PBEsol gives AgInTe2 (R3m, rhombohedral) (-2.4% biaxial strain in the (11-20) plane, other dimensions held) a DOS near EF (about ±0.2 eV) of 0.461 states/eV per atom, a Fermi-surface average of vF of 6.489 10⁵ m/s, an E_strain of 10.89 meV atom⁻¹ and an avg. in-plane stress (+ = tension) of -2.997 GPa.

r²SCAN gives TaWC2 (C2/m) a DOS near EF (about ±0.2 eV) of 0.325 states/eV per atom.

PW91 predicts that a free-standing 2D crystal of WTe2 (+1.5% biaxial strain in its plane) has a DOS near EF (about ±0.2 eV) of 0.151 states/eV per atom.

revTPSS gives rocksalt ZnSe a DOS near EF (about ±0.2 eV) of 0.230 states/eV per atom and a Fermi-surface average of vF of 4.903 10⁵ m/s.